Calculated properties

At the MACE-MPA-0 (machine-learned potential) level, ScSb3Se6 in R-3m (remark: doubtful: it includes the strain energy of another functional's geometry) shows a relative energy taking the R3m atomic ordering with 17% unlike-species pairs as zero of -0.217 meV atom⁻¹.